| compound | symmetry | functional | result |
|---|---|---|---|
| In4GeS4 | Pa-3, #205 | HSE06 hybrid DFT | ω_max(Γ) in HSE06 without LO-TO splitting 330 cm⁻¹; HSE06-calculated scattering efficiency S of the strongest Raman band in the 150–450 cm⁻¹ region 730.8 10⁻⁹ per cm and steradian; total Raman scattering efficiency in the 150–450 cm⁻¹ range (HSE06, LO modes excluded) 2859.3 10⁻⁹ per cm and steradian; integrated intensity of the strongest Raman peak between 150 and 450 cm⁻¹ relative to the whole spectrum (HSE06) 9 %; position of the strongest Raman peak between 150 and 450 cm⁻¹ (HSE06) 199 cm⁻¹ |
| Na2NbF6 | P42/mnm, #136 | HSE06 hybrid DFT | ω_max(Γ) in HSE06 without LO-TO splitting 604 cm⁻¹; HSE06 I_IR of the most intense line 632 km/mol per formula unit; total IR intensity per unit volume (HSE06) 16.83 km/mol per Å³; fraction of the total IR intensity in the strongest line (HSE06) 28 %; wavenumber of the most intense infrared band calculated with HSE06 491 cm⁻¹ |